{"formula": "BTaO₄", "sg": "#141", "xc": "MACE-MPA-0 (machine-learned potential)", "formation energy per atom [eV atom⁻¹]": -2.85}
{"formula": "NbVO₅", "sg": "#8", "case": "(010) surface plane, 5.6 Å thick layer", "xc": "PBEsol", "calculated bandgap [eV]": 1.63}
{"formula": "NaBiCl4", "sg": "C2/m", "xc": "PBE+D3(BJ)", "lattice parameter a [Å]": 11.74, "b-axis lattice constant [Å]": 4.095, "c-axis lattice parameter [Å]": 7.145, "density ρ [g/cm³]": 3.682, "⟨dNN⟩ [Å]": 2.731, "angle between the a and c axes of the conventional cell [°]": 101.0}
{"formula": "Ge₃Si₃N₈", "sg": "#174", "case": "neutral Si on the Ge site, 28-atom cell, μi = μi(pure element)", "xc": "AM05", "remark": "doubtful: it includes the strain energy of another functional's geometry", "E_form [eV]": -2.33}
{"formula": "SnGe", "sg": "#51", "case": "(001) surface plane, 6.3 Å slab, dangling bonds saturated with H", "xc": "RPBE", "calculated Eg (direct) [eV]": 0.550}
{"formula": "GeSiO4", "sg": "C2221", "xc": "PBE", "formation energy per atom [eV atom⁻¹]": -2.12}
{"formula": "Hf₂ZrCN₂", "sg": "#156", "case": "substitutional B on the C site, 1 out of 4", "xc": "PBE", "remark": "doubtful: it includes the strain energy of another functional's geometry", "energy of substitution [eV]": 0.84}
{"formula": "Sn3GeO8", "sg": "Cmmm", "case": "Ga substituting for Sn (site 1 of 2), 1 in 6", "xc": "PBEsol", "lattice parameter a [Å]": 6.581, "b-axis lattice constant [Å]": 6.629, "c-axis lattice parameter [Å]": 6.210, "average nearest-neighbor distance at the 6-coordinate dopant site [Å]": 1.999, "volume change per atom [%]": -1.702}
{"formula": "LaNbO₄", "sg": "#88", "case": "(001) surface plane, 5.9 Å thick layer", "xc": "PBE", "CBM depth below vacuum [eV]": 2.62}
{"formula": "GaVC₂", "sg": "#186", "case": "(112̄0) surface plane, 5.0 Å thick layer", "xc": "HSE06", "ionization potential [eV]": 4.87}
{"formula": "rock-salt CsI", "case": "(001) surface plane, 15.6 Å thick layer", "xc": "PBE", "CBM depth below vacuum [eV]": 1.08, "measured": "CsI (Pm-3m): electron affinity 0.1 eV"}
{"formula": "Fe₂NiO₃", "sg": "#139", "xc": "PBE", "V/N [Å^3/atom]": 9.6}
{"formula": "MnFePBr", "sg": "#25", "case": "2D sheet, 4 monolayers", "xc": "r2SCAN+rVV10", "calculated bandgap [eV]": 0.00}
{"formula": "HfTiO₄", "sg": "#119", "case": "neutral vacancy on the Ti sublattice, supercell of 30 atoms", "xc": "B3LYP", "remark": "doubtful", "calculated width of the largest electronic gap close to EF [eV]": 2.795, "measured": "HfTiO4 (orthorhombic, Pbcn): optical gap 3.42 eV (nanostructure, nanocrystalline sputtered film, allowed indirect transition, optical transmission)"}
{"formula": "WMoTe2S2", "case": "sheet", "xc": "HSEsol", "remark": "doubtful: this k-mesh is coarse for a metal", "WF [eV]": 4.67}
{"formula": "CuI", "sg": "P3m1", "xc": "r2SCAN+D3(BJ)", "lattice parameter a [Å]": 4.097, "c-axis lattice parameter [Å]": 21.54, "density ρ [g/cm³]": 6.061, "⟨dNN⟩ [Å]": 2.577, "average layer spacing d_avg [Å]": 7.180, "measured": "CuI (marshite, F-43m): density 5.63 g/cm³"}